Simulation summary

Calculations on Ni2AlP (P21/c) with r2SCAN yield a shortest interatomic distance of 2.216 angstrom. With PBEsol, we obtain for FeSbTe (P21/c) a shortest interatomic distance of 2.467 angstrom.